Calculated properties

Q: What does HSE06 give for SrSnS2 (P4/mmm)?
A: The frequency of the lowest Γ-point optical mode (negative values denote imaginary frequencies) is -138.2 cm⁻¹.

Task: estimate the Stillinger-Weber (force field) result for HgZn5Se6 (C222).
Answer: B0 65 GPa

Q: What does PBEsol give for Mg2HfZrAu4 (P4/mmm)?
A: The B0 is 133 GPa.

Task: estimate the PBEsol result for SrTeF6 (Fm-3m) (remark: without LO-TO splitting).
Answer: highest phonon wavenumber at q = 0 (without LO–TO splitting) 559 cm⁻¹

Q: What does r2SCAN give for W2Si (I4/mcm)?
A: The frequency of the lowest Γ-point optical mode (negative values denote imaginary frequencies) is 112.6 cm⁻¹.

Q: What does LDA give for CaGe2Zn2 (I4/mmm)?
A: The theoretical band gap is 0.00 eV.

Task: estimate the PBEsol+DMFT result for Mo2W7 (P-3m1).
Answer: maximum dynamically screened moment of a d shell in the paramagnetic state 0.063 Bohr magnetons, largest instantaneous d-shell magnetic moment 1.714 Bohr magnetons and mass enhancement m*/m 1.020

Task: estimate the PBEsol result for BiAlO2S (P4mm).
Answer: B0 116 GPa

Q: What does SevenNet-0+D3(BJ) (machine-learned potential) give for LiSc2NbO6 (R3)?
A: The ΔHf is -3.08 eV atom⁻¹.

Task: estimate the PBEsol result for WNi2 (Immm) (on the lattice of WPt2).
Answer: frequency of the lowest Γ-point optical mode (negative values denote imaginary frequencies) 85.31 cm⁻¹

Q: What does r²SCAN+D3(BJ) give for CsRbNa2ZrTiO6 (Amm2)?
A: The electron effective mass is 1.88 m_e.

Task: estimate the LDA result for LaAg2Al2 (I4/mmm) (-0.75% biaxial strain in the (110) plane).
Answer: density of electronic states g(E) within roughly 0.2 eV on either side of the Fermi level 0.614 states/eV per atom, E_strained − E_unstrained 0.819 meV atom⁻¹ and mean in-plane stress (negative in compression) -0.878 GPa

Q: What does rVV10 give for Ge3Sb2SeTe5 (R3m)?
A: The frequency of the lowest Γ-point optical mode (negative values denote imaginary frequencies) is 24.54 cm⁻¹.

Q: What does DD-RSH-CAM give for SrCoO6Br (P312)?
A: The theoretical band gap is 5.49 eV.

Q: What does r²SCAN+SOC give for Sc3Pt2Al (Immm)?
A: The density of electronic states g(E) within roughly 0.2 eV on either side of the Fermi level is 0.563 states/eV per atom.

Q: What does PBEsol give for BaSbAsO6 (P312)?
A: The ΔHf is -1.88 eV atom⁻¹.